Task: estimate the r2SCAN result for an O atom (bonded to 2 In and 1 Zn; 2.51 Å from the defect) at an O vacancy (charge +2; the missing O was bonded to 3 In; nearest metals In at 2.3 Å, In at 2.5 Å, In at 3.0 Å, In at 3.2 Å and In at 3.3 Å) in amorphous mixed oxide of indium, gallium and zinc in the atomic proportions 5:1:6 (remark: such values missed their lab check; a learned potential made the glass; includes a lasting rearrangement of the glass).
Answer: ¹⁷O NMR quadrupolar coupling parameter C_Q 5.57 MHz and quadrupolar asymmetry 0.82

Q: What does harmonic transition-state theory on rev-vdW-DF2 give for the dissociation of adsorbed Hf(NH)I into adsorbed Hf(NH) and I on the Hf/N-terminated HfN(100) surface (remark: this method missed its lab check on barriers; the program warned about an electronic state; close to its periodic image, so may depend on the cell's size)?
A: The log10 of the rate constant of the forward reaction in s⁻¹ at 200 °C is 4.5, the log10 of the rate constant of the forward reaction in s⁻¹ at 300 °C is 5.9, the log10 of the rate constant of the forward reaction in s⁻¹ at 400 °C is 6.9 and the common logarithm of the rate constant of the back reaction in s⁻¹ per site, at 300 °C and unit coverages is 11.8.

Task: estimate the rev-vdW-DF2 result for the reaction Ru(C6H6)(chd)* → Ru(C6H6)* + chd* on Ru(0001) precovered with 7.5 NH per nm² (1.59 nm² cell, chd: 1,3-cyclohexadiene) (remark: DFT didn't follow the whole path).
Answer: r(Ru···C) of the scissile bond in the transition structure 2.47 Å, ν_imag of the transition state (magnitude, slab frozen) 70 1/cm, q_Bader(ads) at the TS 0.38 e and zero-point energy correction to the forward activation energy -0.09 eV

Task: estimate the transition-state theory on r²SCAN+rVV10 result for the reaction Si-H + NH3 → Si-NH2 + H2 of one molecule with one Si-H bond in hydrogenated amorphous silicon-carbon alloy (a-SiC:H) with 42 at.% H (model composition Si40C44H60) (at one Si–H bond of length 1.5 Å chosen for an energetically low product, with nearest neighbours 1 H and 3 C for the attacked atom and 1 Si for the leaving atom) (remark: not checked against measurements; the glass is a bond-switching model; other bonds change too; may be several orders of magnitude too high; includes the molecule's move from another atom, where it may react more easily; no tunnelling or back reaction).
Answer: log10(k/s⁻¹) at 25 °C, with the molecule already next to the bond -3.8

Q: What does harmonic transition-state theory on optB88-vdW//rev-vdW-DF2 give for the reaction Cu(iPr-amd)* → Cu(CH3CH(CH2)NC(CH3)NCH(CH3)CH3)* + H* on Al-terminated θ-CuAl2(001) precovered with 15.9 Al per nm² (1.83 nm² cell, iPr-amd: N,N'-diisopropylacetamidinate) (remark: the same calculation in rev-vdW-DF2 missed its lab check on clean surfaces' barriers; may be too fast, as any rise to the separated fragments isn't counted)?
A: The log10 of the rate constant of the forward reaction in s⁻¹ at 200 °C is -7.5, the log10 of the rate constant of the forward reaction in s⁻¹ at 300 °C is -4.0, the log10 of the rate constant of the forward reaction in s⁻¹ at 400 °C is -1.5 and the log10 of the reaction probability per gas-surface collision at 300 °C is 0.0.

Q: What does r²SCAN-D4//ωB97X-D3(BJ) give for the gas-phase dissociative ionization e⁻ + ZnMe(O2CH) → ZnMe + O2CH⁺ (rearranged) + 2 e⁻ (remark: not checked against measurements)?
A: The thermochemical reaction threshold ΔE(0 K) is 12.12 eV.

Q: What does ωB97M-V//r²SCAN+rVV10 give for tricarbonyl(trimethylenemethane)ruthenium adsorbed on a full inhibitor layer of aniline (bound by aniline + OH* → C6H6N* + H2O; 3.9 per nm²) on amorphous Ta2O5 with 4.7 OH per nm² (1.27 nm² cell) (remark: not checked against measurements; one patch of a glass that a learned potential made; the slab has a lower form)?
A: The molecular ΔE_ads (negative for binding) is -0.63 eV.

Q: What does rev-vdW-DF2 give for loss of one H atom from adsorbed CH3CHCH3 to the surface, forming CH3CCH3* and H*, on Si-terminated WSi2(112) in the tetragonal phase (remark: this method missed its lab check; the barrier may be too low, as DFT didn't follow the whole path)?
A: The activation energy from the adsorbed reactant is 1.58 eV.

Q: What does ωB97M-V/SMD//B3LYP-D4 give for the cleavage of the Ti–O bond by aqueous F⁻ in the Ti(OH)3-OTi(OH)3 cluster model of TiO2 (with 3 extra explicit water molecules and 1 M etchant, route where the new group first attaches to the metal) (remark: this method missed its lab check; includes the metal's uptake of water; the metal may hold too few waters; forms with a further bridge, which can be much lower, were left out)?
A: The G_rel of the reactant complex (RC) at 25 °C, with the infinitely separated reactants set to zero is 11.0 kJ/mol, the ΔG_TS1 relative to the sum of the isolated reactants (Ti–F bond making, T = 25 °C) is 22.9 kJ/mol, the relative Gibbs energy ΔG of the intermediate (bond uncleaved, incoming non-water group bound to the metal, 25 °C, separated reactants as zero) is -13.9 kJ/mol, the Gibbs energy at 25 °C of the second transition state, where the titanium–oxygen bond breaks, referenced to infinitely separated reactants is 29.9 kJ/mol and the ΔG_PC relative to isolated reactants (T = 25 °C) is 20.5 kJ/mol.

Q: What does RPBE give for the jump of one host Si atom into a neighboring Si vacancy in CaSi (space group Cmcm) (2.44 Å jump with fractional vector 0, -0.14, -0.5) (remark: not checked against measurements)?
A: The forward hop barrier is 0.59 eV.

Task: estimate the PBE0-D3(BJ) result for the gas-phase reaction SiH3N(C(CH3)(NCH(CH3)2))(CH(CH3)2) → SiHN(C(CH3)(NCH(CH3)2))(CH(CH3)2) + H2 (remark: the same calculation in ωB97M-V missed its lab check on main-group barriers).
Answer: ΔH‡_298 (single step) 213.3 kJ/mol and entropy change on activation at 298 K and 1 bar, one step -2 J/(mol K)

Q: What does r²SCAN+rVV10 give for a C atom (in C10H8Ru; bonded to H, 2 C and Ru; C-C 1.42 to 1.45 Å, C-Ru 2.21 Å; one of 4 alike) of reacted RuCp2 (split into C10H8Ru (on Ir) and 2 × H (on Ir)) on uncovered (111) face of iridium (surface coverage 0.98 nm⁻²) (remark: other products may be lower)?
A: The C-H bond distance is 1.08 Å and the vertical position with respect to the top non-H surface atom prior to adsorption is 2.9 Å.

Q: What does r²SCAN with semicore states give for a Ga atom (bonded to 4 O at 1.82 to 1.92 Å) (the lower in coupling of 2 such) in amorphous In-Ga-O with In:Ga = 1:2 (no defects, quench #2) (remark: such values missed their lab check; a learned potential made the glass)?
A: The C_Q (e²qQ/h) of ⁷¹Ga is -13.3 MHz.

Q: What does r²SCAN+rVV10 give for zb-AlN:Li,V with Li on 4.17% and V on 4.17% of cation sites (fully relaxed, single Al44Li2V2N48 SQS)?
A: The effective coordination number of aluminum is 3.9, the average bond distance of Al to its bonded neighbors is 1.887 Å, the effective coordination number of vanadium is 3.9, the average bond distance of V to its bonded neighbors is 1.818 Å, the effective coordination number of lithium is 3.7 and the average bond distance of Li to its bonded neighbors is 2.005 Å.

Q: What does r2SCAN give for H interstitial in an amorphous Ga-Zn mixed oxide (Ga:Zn = 1:1 by moles of metal) (-1 charge state, OH with O bonded to Zn×3 (2.03/2.04/2.27 Å), d(H···O) = 2.33 Å to the next O) (remark: a learned potential made the glass; this method's wavenumbers just missed their lab check)?
A: The calculated harmonic O-H stretch frequency is 3687 1/cm, the oxygen–hydrogen bond length is 0.968 Å and the net Bader charge of H is 0.56 e.

Task: estimate the ωB97X-D3(BJ) result for gaseous InCl2(SMe)⁻ (doublet, anion of: dichloro(methanethiolato)indium).
Answer: In–Cl distance (center to ligand) 2.447 Å, r(In-S) 2.460 Å, angle between two In–Cl bonds 103 ° and Cl-In-S bond angle 106 °